With harmonic transition-state theory on optB88-vdW//rev-vdW-DF2, we obtain for MoOCl₄(a) → MoOCl₃(a) + Cl(a) on Si-terminated t-MoSi₂(112) predosed to a coverage of 5.6 I atoms/nm² (1.24 nm² surface supercell) (remark: the same calculation in rev-vdW-DF2 missed its lab check on clean surfaces' barriers; the surface itself rearranges; the layer rearranges into a higher form than its reference, and a lower one may exist; the search may have missed a lower arrangement of the layer; may be too fast, as any rise to the separated fragments isn't counted) a base-10 logarithm of the forward reaction rate constant in s⁻¹ at 200 °C of 10.2, a base-10 logarithm of the forward reaction rate constant in s⁻¹ at 300 °C of 10.7 and a base-10 logarithm of the forward reaction rate constant in s⁻¹ at 400 °C of 11.0.
With harmonic transition-state theory on rev-vdW-DF2, we obtain for Si₂Cl₆* → 2 SiCl₃* over the (111) face of C54-structured TiSi₂, Si-terminated and bearing 3.7 CH₃CH(CH₃)O per nm² (1.36 nm² surface supercell) (remark: this method missed its lab check on clean surfaces' barriers; the surface itself rearranges; the barrier may be too high, as the path starts above the reactants' lowest state; the layer rearranges into a higher form than its reference, and a lower one may exist; only an estimate, as no saddle converged; may be too fast, as any rise to the separated fragments isn't counted) a base-10 logarithm of the forward reaction rate constant in s⁻¹ at 200 °C of -6.9, a base-10 logarithm of the forward reaction rate constant in s⁻¹ at 300 °C of -3.5 and a base-10 logarithm of the forward reaction rate constant in s⁻¹ at 400 °C of -1.1.
With harmonic transition-state theory on rev-vdW-DF2, we obtain for the reaction AlH3(N(CH3)3)* → AlH2(N(CH3)3)* + H* on Al-terminated γ-TiAl(110) precovered with 8.8 CH3 per nm² (1.37 nm² cell) (remark: this method missed its lab check on clean surfaces' barriers; the surface itself rearranges; the layer rearranges into a lower form than its reference; it may split as it lands; counts from the reactant's rearranged layer; the search may have missed a lower arrangement of the layer; may include a further rebuilding of the surface; the layer is metastable; may be too fast, as any rise to the separated fragments isn't counted) a base-10 logarithm of the forward reaction rate constant in s⁻¹ at 200 °C of 5.1, a base-10 logarithm of the forward reaction rate constant in s⁻¹ at 300 °C of 6.5 and a base-10 logarithm of the forward reaction rate constant in s⁻¹ at 400 °C of 7.5.
Calculations on ZrCpCl3_ads + AlH₃_ads → ZrCpCl2_ads + AlH₃Cl_ads on Al-terminated D0_23-ZrAl₃(110) with harmonic transition-state theory on RPBE//rev-vdW-DF2 (remark: the saddle is mainly another motion than the bond's breaking; further bonds break past the saddle) yield a log₁₀(k1/s⁻¹), forward step, per site with θ = 1 for each adsorbed reactant, T = 200 °C of 6.4, a log₁₀(k1/s⁻¹), forward step, per site with θ = 1 for each adsorbed reactant, T = 300 °C of 7.5, a log₁₀(k1/s⁻¹), forward step, per site with θ = 1 for each adsorbed reactant, T = 400 °C of 8.3 and a common logarithm of the rate constant of the back reaction in s⁻¹ per site, at 300 °C and unit coverages of 5.0.
Calculations on AlH(CH₃)₂* → Al(CH₃)₂* + H* on the Al-terminated Al₃Ti(110) surface with 3.6 CH₃CH(CH₃)O/nm² preadsorbed (1.4 nm² surface supercell) with harmonic transition-state theory on RPBE//rev-vdW-DF2 (remark: the layer rearranges into a higher form than its reference, and a lower one may exist; an adsorbed state may be short-lived; the barrier may be too low, as DFT didn't follow the whole path; the reactant is unbound in this method, so this means little) yield a base-10 logarithm of the forward reaction rate constant in s⁻¹ at 200 °C of 2.1, a base-10 logarithm of the forward reaction rate constant in s⁻¹ at 300 °C of 4.1 and a base-10 logarithm of the forward reaction rate constant in s⁻¹ at 400 °C of 5.6.
Calculations on the surface reaction Si(CH₃)₃* → Si(CH₃)₂* + CH₃* on η2 CuAl(001) (Al/Cu termination, b < c < a setting) with harmonic transition-state theory on r2SCAN+rVV10//rev-vdW-DF2 (remark: the same calculation in rev-vdW-DF2 missed its lab check on barriers) yield a base-10 logarithm of the forward reaction rate constant in s⁻¹ at 200 °C of 4.3, a base-10 logarithm of the forward reaction rate constant in s⁻¹ at 300 °C of 5.8, a base-10 logarithm of the forward reaction rate constant in s⁻¹ at 400 °C of 6.8 and a common logarithm of the rate constant of the back reaction in s⁻¹ per site, at 300 °C and unit coverages of 6.0.
With harmonic transition-state theory on r2SCAN+rVV10//rev-vdW-DF2, we obtain for the reaction Ir(C2H4)2(acac)* → Ir(C2H4)2* + acac* on Ir(111) precovered with 23.0 B per nm² (1.61 nm² cell, acac: acetylacetonate) (remark: the same calculation in rev-vdW-DF2 missed its lab check on clean surfaces' barriers; the layer has a lower arrangement that the search missed; the barrier may be too high, as the path starts above the reactants' lowest state; the search may have missed a lower arrangement of the layer; the saddle is mainly another motion than the bond's breaking; may be too fast, as any rise to the separated fragments isn't counted) a base-10 logarithm of the forward reaction rate constant in s⁻¹ at 200 °C of 7.3, a base-10 logarithm of the forward reaction rate constant in s⁻¹ at 300 °C of 8.5, a base-10 logarithm of the forward reaction rate constant in s⁻¹ at 400 °C of 9.3 and a log10 of the fraction of gas-phase collisions with the surface that lead to reaction at 300 °C of 0.0.
Calculations on SiCl₄(a) → SiCl₃(a) + Cl(a) on Si-terminated t-WSi₂(112) predosed to a coverage of 2.4 O atoms/nm² (1.24 nm² surface supercell) with harmonic transition-state theory on RPBE//rev-vdW-DF2 (remark: the layer rearranges into a lower form than its reference; the layer has a lower arrangement that the search missed; counts from the reactant's rearranged layer; the top may be too high, as its layer is in a higher form than the reactant's; the reactant is unbound in this method, so this means little) yield a base-10 logarithm of the forward reaction rate constant in s⁻¹ at 200 °C of 0.8, a base-10 logarithm of the forward reaction rate constant in s⁻¹ at 300 °C of 2.9 and a base-10 logarithm of the forward reaction rate constant in s⁻¹ at 400 °C of 4.3.
Calculations on breakdown of (CH₃)₂NNH₂* into N(CH₃)₂* and NH₂* on an Ru(0001) surface carrying a preadsorbed O layer of 9.8 atoms per nm² (1.02 nm² surface supercell) with harmonic transition-state theory on optB88-vdW//rev-vdW-DF2 (remark: the same calculation in rev-vdW-DF2 missed its lab check on clean surfaces' barriers; may be too fast, as any rise to the separated fragments isn't counted) yield a base-10 logarithm of the forward reaction rate constant in s⁻¹ at 200 °C of 7.6, a base-10 logarithm of the forward reaction rate constant in s⁻¹ at 300 °C of 8.7 and a base-10 logarithm of the forward reaction rate constant in s⁻¹ at 400 °C of 9.5.
Calculations on the surface reaction H₂O₂(ads) → OOH(ads) + H(ads) on Cp-covered Rh(111) (1.9 Cp nm⁻²) (1.57 nm² surface supercell) with harmonic transition-state theory on r2SCAN+rVV10//rev-vdW-DF2 (remark: the same calculation in rev-vdW-DF2 missed its lab check on clean surfaces' barriers; the slab's lower magnetic state isn't used; may be too fast, as any rise to the separated fragments isn't counted; a reactant or product has no intact minimum; further bonds break past the saddle) yield a base-10 logarithm of the forward reaction rate constant in s⁻¹ at 200 °C of 8.5, a base-10 logarithm of the forward reaction rate constant in s⁻¹ at 300 °C of 9.3 and a base-10 logarithm of the forward reaction rate constant in s⁻¹ at 400 °C of 9.8.
Calculations on the dissociation of SiH₃N(CH₃)₂* into SiH₂N(CH₃)₂* and H* on the Si-terminated Mo₃Si(110) surface precovered with 8.9 Si atoms/nm² (1.35 nm² surface supercell) with harmonic transition-state theory on rev-vdW-DF2 (remark: this method missed its lab check on clean surfaces' barriers; may be too fast, as any rise to the separated fragments isn't counted) yield a base-10 logarithm of the forward reaction rate constant in s⁻¹ at 200 °C of 7.8, a base-10 logarithm of the forward reaction rate constant in s⁻¹ at 300 °C of 8.5, a base-10 logarithm of the forward reaction rate constant in s⁻¹ at 400 °C of 9.1 and a log10 of the fraction of gas-phase collisions with the surface that lead to reaction at 300 °C of -2.2.
With harmonic transition-state theory on rev-vdW-DF2, we obtain for the elementary step Si₂Cl₆(ads) → SiCl₂SiCl₃(ads) + Cl(ads) on NiSi(111) terminated by both Ni and Si, at a 1-dimethylamino-2-propoxide precoverage of 1.9 nm⁻² (1.54 nm² cell, dmap: 1-dimethylamino-2-propoxide) (remark: this method missed its lab check on clean surfaces' barriers; the layer has a lower arrangement that the search missed; the saddle is mainly another motion than the bond's breaking; may be too fast, as any rise to the separated fragments isn't counted) a base-10 logarithm of the forward reaction rate constant in s⁻¹ at 200 °C of 7.0, a base-10 logarithm of the forward reaction rate constant in s⁻¹ at 300 °C of 7.8, a base-10 logarithm of the forward reaction rate constant in s⁻¹ at 400 °C of 8.5 and a log10(reaction probability per collision from the gas) at 300 °C, site blocking by the layer ignored of -4.7.